tetragonal AgInSe2, lattice parameters and atomic positions from r2SCAN+rVV10 / G0W0 and the Wannier-Mott model, for the lowest exciton, which may be dark or indirect (remark: with the binding by the Wannier–Mott model) / calculated optical band gap: 1.08 eV; vs lab value: band gap = 1.25 eV (chalcopyrite)
CaY3Mg4 in P4/mmm / DFT-r2SCAN / Curie temperature: 38 K / magnetic ordering temperature in the mean-field approximation: 45 K / Curie–Weiss θ: 20 K / magnon bandwidth: 148 meV
TaMnRuPt in Pmmm, No. 47 / r2SCAN + spin-orbit coupling / magnetic anisotropy energy density: 0.39 MJ/m³ / E_MCA: 0.14 meV per magnetic atom
BaAuPuS3 in Cmcm, 197Au Mössbauer spectrum / DFT-r2SCAN / nuclear quadrupole splitting of Au: -1.78 mm/s / principal component of the electric field gradient at the gold site: -15.6 ×10²¹ V/m² / gold electric field gradient (EFG) asymmetry parameter: 0.68
VCoIr6 in P4/mmm, No. 123 / DFT-r2SCAN / principal component of the electric field gradient at the cobalt site: -0.44 ×10²¹ V/m²
V3PtC in R-3m, No. 166 / DFT-r2SCAN / V spin moment magnitude (with SOC): 0.65 Bohr magnetons
NdAuSb in P63/mmc, No. 194, gold-197 Mössbauer spectra / DFT-r2SCAN / nuclear quadrupole splitting of Au: -0.56 mm/s / principal component of the electric field gradient at the gold site: -5.24 ×10²¹ V/m² / gold electric field gradient (EFG) asymmetry parameter: 0.00
HfFeSi in P-62m, No. 189 / r2SCAN + spin-orbit coupling / Fe orbital magnetic moment (spin quantization axis along [120]): 0.069 Bohr magnetons
junction between Si1−xGex (x = 0.40625) and Si1−xSnx (x = 0.125) on Ge(001) / HSE06 + spin-orbit coupling (remark: the electron barrier from the first layer into the second missed its lab check) / conduction-band offset (Si0.875Sn0.125 minus Si0.59375Ge0.40625): -0.040 eV / valence-band offset (Si0.59375Ge0.40625 minus Si0.875Sn0.125): 0.142 eV / calculated band gap of Si0.875Sn0.125: 0.733 eV
rhombohedral LaAlO3 in R-3c, N on O's site next to Sr on La's site / DFT-r2SCAN / metastable (0/1-) acceptor level above the valence band: 0.83 eV
Pd6AuH3 in P1, 197Au Mössbauer spectrum / DFT-r2SCAN / nuclear quadrupole splitting of Au: 0.11 mm/s / principal component of the electric field gradient at the gold site: 0.91 ×10²¹ V/m² / gold electric field gradient (EFG) asymmetry parameter: 0.84
ordered Ba1.5Sr1.5SbN in P63/mmc, No. 194, C dopant on a N site / r2SCAN+rVV10 with HSE06 band edges / (0/1-) acceptor level below the conduction band: 0.45 eV